Computed values

We ran r2SCAN with HSE06 band edges on barium on the scandium site (BaSc) in double perovskite TaScBa₂O₆ in #225 (at the chemical potential limit most favorable to the defect) (remark: further charges may be stable) and found that its charge-state -1 formation energy (EF at the VB maximum) is 4.69 eV.
When an oxygen self-interstitial (Oᵢ) in orthorhombic calcium gallium oxide (CaGa₂O₄) in #33 (at the chemical potential limit most favorable to the defect) is calculated with r2SCAN with HSE06 band edges, the charge-state +2 formation energy (EF at the VB maximum) is 0.48 eV.
When W vacancy in Ca2MgWO6 in P21/c (in the growth that favours it most) is calculated with r2SCAN with HSE06 band edges, the charge-state -2 formation energy (EF at the VB maximum) is 13.02 eV.
We ran r2SCAN with HSE06 band edges on nitrogen on the tungsten site (NW) in rhombohedral scandium tungsten nitride (ScWN₃) in #161 (chemical potentials set by the host's decomposition products) and found that its charge-state +2 formation energy (EF at the VB maximum) is 2.03 eV, its charge-state +1 formation energy (EF at the VB maximum) is 3.24 eV and its charge-state -3 formation energy (EF at the VB maximum) is 10.46 eV.
We ran r2SCAN with HSE06 band edges on tantalum replacing titanium (TaTi) in rhombohedral zinc titanium fluoride (ZnTiF₆) in #148 (at the chemical potential limit most favorable to the defect) (remark: further charges may be stable; Its formation energy is below zero at every Fermi level, so either the crystal takes up this defect in bulk, or a competing phase that would limit it isn't listed) and found that its charge-state 0 formation energy (EF at the VB maximum) is -0.43 eV.
We ran r2SCAN with HSE06 band edges on tungsten replacing niobium (WNb) in hexagonal strontium niobium oxide (Sr₄Nb₂O₉) in #176 (at the chemical potential limit most favorable to the defect) and found that its charge-state +1 formation energy (EF at the VB maximum) is -3.22 eV, its charge-state 0 formation energy (EF at the VB maximum) is 0.89 eV and its charge-state -1 formation energy (EF at the VB maximum) is 5.35 eV.
When an oxygen self-interstitial (Oᵢ) in monoclinic calcium zirconium oxide (Ca₂Zr₃O₈) in #12 (at the chemical potential limit most favorable to the defect) is calculated with r2SCAN with HSE06 band edges, the charge-state +2 formation energy (EF at the VB maximum) is -0.23 eV and the charge-state +1 formation energy (EF at the VB maximum) is 0.80 eV.
When chlorine on the oxygen site (ClO) in orthorhombic WO₂Cl₂ in #26 (2a position, fractional coordinates 0, 0.49, 0.48, equilibrated with the crystal's decomposition phases) is calculated with r2SCAN+rVV10 with HSE06 band edges (remark: further charges may be stable), the charge-state +1 formation energy (EF at the VB maximum) is -1.70 eV and the charge-state 0 formation energy (EF at the VB maximum) is 0.62 eV.
When tungsten replacing antimony (WSb) in trigonal SnBiSbO₆ in #163 (at the chemical potential limit most favorable to the defect) is calculated with r2SCAN with HSE06 band edges (remark: further charges may be stable), the charge-state +1 formation energy (EF at the VB maximum) is -1.23 eV and the charge-state -1 formation energy (EF at the VB maximum) is 4.84 eV.
When bromine on the nitrogen site (BrN) in orthorhombic Li₆NBr₃ in #73 (8a (0, 0, 0), allowed μi giving the lowest defect ΔHf) is calculated with r2SCAN with HSE06 band edges (remark: further charges may be stable), the charge-state +1 formation energy (EF at the VB maximum) is -0.57 eV.
We ran r2SCAN with HSE06 band edges on hafnium on the tin site (HfSn) in monoclinic hafnium tin oxide (Hf₃SnO₈) in #3 (at the chemical potential limit most favorable to the defect) (remark: further charges may be stable) and found that its charge-state 0 formation energy (EF at the VB maximum) is -0.07 eV.
When tin replacing bismuth (SnBi) in orthorhombic lutetium bismuth oxide (LuBiO₃) in #62 (at the chemical potential limit most favorable to the defect) is calculated with r2SCAN with HSE06 band edges, the charge-state +1 formation energy (EF at the VB maximum) is -0.44 eV.
When an oxygen self-interstitial (Oᵢ) in perovskite ScYO₃ (at the chemical potential limit most favorable to the defect) is calculated with r2SCAN with HSE06 band edges, the charge-state +2 formation energy (EF at the VB maximum) is 1.40 eV.
We ran r2SCAN with HSE06 band edges on aluminum replacing hafnium (Al_Hf) in cubic hafnium vanadium oxide (HfV₂O₇) in #205 (at the chemical potential limit most favorable to the defect) (remark: further charges may be stable) and found that its charge-state 0 formation energy (EF at the VB maximum) is 2.29 eV and its charge-state -1 formation energy (EF at the VB maximum) is 3.43 eV.
We ran r2SCAN with HSE06 band edges on niobium replacing tungsten (NbW) in orthorhombic NaW₂O₉As in #19 (4a (0.11, 0.11, 0.65), allowed μi giving the lowest defect ΔHf) and found that its charge-state +2 formation energy (EF at the VB maximum) is -0.70 eV and its charge-state -1 formation energy (EF at the VB maximum) is 2.80 eV.
We ran r2SCAN+rVV10 with HSE06 band edges on a cadmium self-interstitial (Cdᵢ) in tetragonal ordered Cd₀.₅Zn₀.₅Se in #115 (at the chemical potential limit most favorable to the defect) (remark: further charges may be stable) and found that its charge-state +2 formation energy (EF at the VB maximum) is -0.86 eV and its charge-state 0 formation energy (EF at the VB maximum) is 2.60 eV.
When sulfur replacing oxygen (S_O) in α-V₂O₅ in #59 (Wyckoff site 4e at 0.25, 0.1, 0.49, growth conditions giving the lowest defect formation energy) is calculated with r2SCAN+rVV10 with HSE06 band edges (remark: further charges may be stable), the charge-state +2 formation energy (EF at the VB maximum) is -0.18 eV.
We ran r2SCAN with HSE06 band edges on chlorine replacing oxygen (ClO) in orthorhombic strontium titanium oxide (SrTiO₃) in #74 (8g site at (0.25, 0.51, 0.25), under growth conditions most favorable to the defect) (remark: further charges may be stable; By its imaginary polar vibration the perfect crystal would distort at 0 K, and these numbers are for the undistorted form) and found that its charge-state +1 formation energy (EF at the VB maximum) is -0.88 eV.
We ran r2SCAN with HSE06 band edges on gallium on the sodium site (GaNa) in monoclinic Ga₂Na₂GeO₆ in #12 (at the chemical potential limit most favorable to the defect) (remark: further charges may be stable) and found that its charge-state +1 formation energy (EF at the VB maximum) is -0.27 eV.
When aluminum on the germanium site (AlGe) in orthorhombic Al₂GeO₄F₂ in #62 (at the chemical potential limit most favorable to the defect) is calculated with r2SCAN with HSE06 band edges (remark: further charges may be stable), the charge-state 0 formation energy (EF at the VB maximum) is 1.04 eV.
We ran r2SCAN with HSE06 band edges on C on O's site in Hf3O3N2 in Cmcm (site 4c at 0 0.75 0.25, in the growth that favours it most) (remark: further charges may be stable) and found that its charge-state -2 formation energy (EF at the VB maximum) is 7.28 eV.
When Mg on Ga's site in CuAuGa2O4 in P-6m2 (in the growth that favours it most) is calculated with r2SCAN with HSE06 band edges, the charge-state 0 formation energy (EF at the VB maximum) is 0.51 eV and the charge-state -1 formation energy (EF at the VB maximum) is 0.57 eV.
When gadolinium replacing cadmium (GdCd) in monoclinic Cd₃O₂S in #9 (4a (0.06, 0.23, 0.51), allowed μi giving the lowest defect ΔHf) is calculated with r2SCAN with HSE06 band edges (remark: further charges may be stable), the charge-state +1 formation energy (EF at the VB maximum) is -0.94 eV and the charge-state 0 formation energy (EF at the VB maximum) is 0.19 eV.
We ran r2SCAN with HSE06 band edges on a magnesium self-interstitial (Mgᵢ) in spinel Mg₂SiO₄ (at the chemical potential limit most favorable to the defect) (remark: further charges may be stable) and found that its charge-state +2 formation energy (EF at the VB maximum) is -3.27 eV and its charge-state +1 formation energy (EF at the VB maximum) is 1.75 eV.